{"compound": "step WOCl4* + Si* → WOCl3* + SiCl* on the Si-terminated (112) facet of the tetragonal phase of WSi2", "method": "harmonic transition-state theory on RPBE//rev-vdW-DF2", "remark": "the saddle has no imaginary mode on a rigid slab; the barrier may be far too high, as the path may not begin at the reactant's lowest pose", "log10 of the forward rate constant in s⁻¹ at 200 °C, per site at unit coverages": 5.7, "log10 of the forward rate constant in s⁻¹ at 300 °C, per site at unit coverages": 6.8, "log10 of the forward rate constant in s⁻¹ at 400 °C, per site at unit coverages": 7.6}
{"compound": "the reaction BO* → B* + O* on Mo(110)", "method": "harmonic transition-state theory on RPBE//rev-vdW-DF2", "log₁₀ of the forward rate constant kf (s⁻¹) at 200 °C": 1.3, "log₁₀ of the forward rate constant kf (s⁻¹) at 300 °C": 3.3, "log₁₀ of the forward rate constant kf (s⁻¹) at 400 °C": 4.7, "log10 of the reverse rate constant in s⁻¹ at 300 °C, per site at unit coverages": 1.7}
{"compound": "reaction Ru(dmbd)* + O* → Ru(CH3C(CH)C(CH2)CH3)* + OH* on Ru(0001)", "system": "dmbd: 2,3-dimethylbutadiene", "method": "harmonic transition-state theory on optB88-vdW//rev-vdW-DF2", "remark": "the same calculation in rev-vdW-DF2 missed its lab check on barriers", "log10 of the forward rate constant in s⁻¹ at 200 °C, per site at unit coverages": -4.2, "log10 of the forward rate constant in s⁻¹ at 300 °C, per site at unit coverages": -1.2, "log10 of the forward rate constant in s⁻¹ at 400 °C, per site at unit coverages": 0.9, "log10 of the reverse rate constant in s⁻¹ at 300 °C, per site at unit coverages": 4.5}
{"compound": "the reaction C2H5* → CH3CH* + H* on Pt(111)", "method": "harmonic transition-state theory on rev-vdW-DF2", "remark": "this method missed its lab check on barriers", "log₁₀ of the forward rate constant kf (s⁻¹) at 200 °C": 6.2, "log₁₀ of the forward rate constant kf (s⁻¹) at 300 °C": 7.3, "log₁₀ of the forward rate constant kf (s⁻¹) at 400 °C": 8.1, "log10 of the reverse rate constant in s⁻¹ at 300 °C, per site at unit coverages": 6.5}